compound	symmetry	case	functional	bulk elastic modulus [GPa]
Mo$_{3}$Fe	Pm$\bar{3}$n	at the lattice parameters of V$_{3}$Fe	HSE06	528
WRu$_{6}$Si$_{5}$	Cmmm	-	PBEsol	275
NbMoC2	P-6m2	-	MACE-MPA-0 (machine-learned potential)	369
RhPt5	Cmmm	-	r2SCAN	273